Simulation summary

At the MVS level, the neutral point defect V_Cu in hexagonal CuYbSb (P63/mmc, no. 194) (24-atom supercell) (remark: doubtful) shows a density of states within about 0.4 eV of the Fermi level of 0.174 states/eV per atom.

According to r²SCAN+SOC, the neutral point defect V_Nb (site 3 of 3) in orthorhombic Mo6Nb5Ti (Immm, no. 71) (24-atom supercell) has a density of states within about 0.4 eV of the Fermi level of 0.934 states/eV per atom.

At the HSE06 level, Ge substituting for Ga in Zr2Pt2GaAl (P-6m2) (1 in 6) shows a density of states within about 0.4 eV of the Fermi level of 0.507 states/eV per atom.

At the SCAN+rVV10 level, the point defect Ge_Ta (13-fold site) in tetragonal Ta2Se (P4/nmm, no. 129) (25% Ge doping) shows a density of states within about 0.4 eV of the Fermi level of 0.494 states/eV per atom.

According to HSEsol, orthorhombic RhMgSi2 (Cmcm, no. 63) has a density of states within about 0.4 eV of the Fermi level of 0.222 states/eV per atom.

According to r2SCAN, Ta2V2Si4As3P (I4mm) has a density of states within about 0.4 eV of the Fermi level of 0.243 states/eV per atom and an energy of mixing from TaVSi2As2 and TaVSi2P2 in the P4mm structure of 16.45 meV/atom.

According to PBEsol, the neutral point defect V_Mo in trigonal Mo3YLiO8 (P3m1, no. 156) (26-atom supercell) has a density of states within about 0.4 eV of the Fermi level of 0.132 states/eV per atom.

According to LDA, orthorhombic NbZrSi4 (F222, no. 22) has a density of states within about 0.4 eV of the Fermi level of 0.260 states/eV per atom.

According to MS-PBEl, the point defect Co_Pd in tetragonal CuPdPtFe (I-4m2, no. 119) (1 of 8 replaced) has a density of states within about 0.4 eV of the Fermi level of 0.455 states/eV per atom, a spin polarisation near the Fermi level of -36.76 %, a net spin moment of the cell of 32.58 μB and a largest spin moment on one atom of 3.310 μB.

At the OFR2 level, monoclinic GaBa2Te4 (P21/m, no. 11) (remark: doubtful: the k-mesh, or the interpolation on it, may be too coarse) shows a density of states within about 0.4 eV of the Fermi level of 0.046 states/eV per atom.

At the HSE06+D3(BJ) level, the point defect Cl_S (site 5 of 5) in monoclinic ordered SnS1.25Se0.25Te0.5 (Pm, no. 6) (1 of 10 replaced) shows a density of states within about 0.4 eV of the Fermi level of 0.171 states/eV per atom.

According to HSE06, the neutral point defect V_In (site 2 of 2) in monoclinic ordered In0.6Al0.4As (C2/m, no. 12) (30-atom supercell) has a density of states within about 0.4 eV of the Fermi level of 0.425 states/eV per atom.

According to PBEsol, the neutral point defect V_Zn in rhombohedral Zn3Au6Sr2 (R-3c, no. 167) (44-atom supercell) has a density of states within about 0.4 eV of the Fermi level of 0.347 states/eV per atom.

According to HSE03, the point defect Al_Mg (12-fold site) in hexagonal Zn4Mg6Sr (P-6m2, no. 187) (1 of 18 replaced) has a density of states within about 0.4 eV of the Fermi level of 0.335 states/eV per atom.

At the BEEF-vdW level, a neutral Ti vacancy in TiCoAl (Cmcm) (36-atom cell) shows a density of states within about 0.4 eV of the Fermi level of 0.868 states/eV per atom.

At the LDA level, AlB2-type yttrium diboride shows a density of states within about 0.4 eV of the Fermi level of 0.345 states/eV per atom.

According to r²SCAN+rVV10, Li substituting for Hf in AlB2-type HfB2 (P6/mmm) (1 in 8) has a density of states within about 0.4 eV of the Fermi level of 0.127 states/eV per atom.

According to r2SCAN, the neutral point defect V_W (site 2 of 2) in monoclinic W3ZrHf2C6 (C2/m, no. 12) (24-atom supercell) has a density of states within about 0.4 eV of the Fermi level of 0.233 states/eV per atom.

At the AM05 level, Au substituting for Si in B20 NiSi (P213) (1 in 16) shows a density of states within about 0.4 eV of the Fermi level of 0.333 states/eV per atom.

At the PBEsol level, trigonal Co2Fe7 (P-3m1, no. 164) shows a density of states within about 0.4 eV of the Fermi level of 0.765 states/eV per atom, a spin polarisation near the Fermi level of 8.60 % and a largest spin moment on one atom of 2.584 μB.

According to r2SCAN, orthorhombic GaCu4Ge (Imma, no. 74) has a density of states within about 0.4 eV of the Fermi level of 0.215 states/eV per atom.

At the v2-sregTM level, the neutral point defect V_Nb in cubic RuNb3 (Pm-3n, no. 223) (32-atom supercell) shows a density of states within about 0.4 eV of the Fermi level of 0.847 states/eV per atom.

At the SCAN level, the neutral point defect V_Nb (next to 8 Ge and 2 Si) in monoclinic ordered TiNbGe3.5Si0.5 (C2, no. 5) (24-atom supercell) shows a density of states within about 0.4 eV of the Fermi level of 0.359 states/eV per atom.

According to HSE06, the neutral point defect V_Li in tetragonal Zr3Li (I4/mmm, no. 139) (32-atom supercell) has a density of states within about 0.4 eV of the Fermi level of 0.907 states/eV per atom.